DFT results

According to HSE12s, Nb5Te (Cmmm) has an electronic DOS in a window of about ±0.4 eV centered on the Fermi energy of 0.566 states/eV per atom.
According to DFT-HSE06, yttrium iridium rhodium germanide (Y2IrRh3Ge4) (No. 21) has an electronic DOS in a window of about ±0.4 eV centered on the Fermi energy of 0.312 states/eV per atom.
According to DFT-PBEsol, a neutral Rh-on-Al antisite defect in intermetallic RhCoAl2 (No. 225) (calculated in a cell of 32 atoms) has an electronic DOS in a window of about ±0.4 eV centered on the Fermi energy of 0.501 states/eV per atom.
At the DFT (LDA) level, a substitutional Sn impurity at the Ga site (site 1 of 3) in InGa3As3Sb (No. 160) (1 out of 12) shows an electronic DOS in a window of about ±0.4 eV centered on the Fermi energy of 0.165 states/eV per atom.
According to HSE06+D3(BJ), the neutral S vacancy (site 1 of 2) in Pt3TeS2Se3 (No. 156) (calculated in a cell of 36 atoms) has an electronic DOS in a window of about ±0.4 eV centered on the Fermi energy of 0.206 states/eV per atom.
According to DFT-HSE06, intermetallic MgLa9Sn2 (No. 123) (remark: doubtful: the average over energy may be far from the value at the Fermi level itself, and can even change the other way) has an electronic DOS in a window of about ±0.4 eV centered on the Fermi energy of 1.050 states/eV per atom.
According to HLE17, intermetallic MoIr2 (No. 141) has an electronic DOS in a window of about ±0.4 eV centered on the Fermi energy of 0.782 states/eV per atom.
At the DFT-PBEsol level, a substitutional Ca impurity at the vanadium site in paramontroseite vanadium dioxide (1 out of 8) shows an electronic DOS in a window of about ±0.4 eV centered on the Fermi energy of 0.412 states/eV per atom, an electron spin polarization in an energy window around EF of 60.09 %, a net spin magnetization integrated over the cell of 4.999 μ_B and a maximum atom-resolved spin moment of 0.965 μ_B.
At the rev-vdW-DF2 level, a neutral Au vacancy in Y3AuAl3Si2 (P31m) (54-atom cell) shows an electronic DOS in a window of about ±0.4 eV centered on the Fermi energy of 0.426 states/eV per atom.
According to r²SCAN+rVV10, intermetallic HfTiTa2Cr2 (No. 12) has an electronic DOS in a window of about ±0.4 eV centered on the Fermi energy of 0.947 states/eV per atom.
According to r²SCAN+D3(BJ), a substitutional Mo impurity at the Nb site (site 1 of 2) in niobium sulfide (Nb3S4) (No. 164) (1 out of 12) has an electronic DOS in a window of about ±0.4 eV centered on the Fermi energy of 0.322 states/eV per atom.
At the r²SCAN+D3(BJ)-ATM level, a neutral Mo-on-V antisite in Ti2VMo5 (I4/mmm) (32-atom cell) shows an electronic DOS in a window of about ±0.4 eV centered on the Fermi energy of 0.946 states/eV per atom.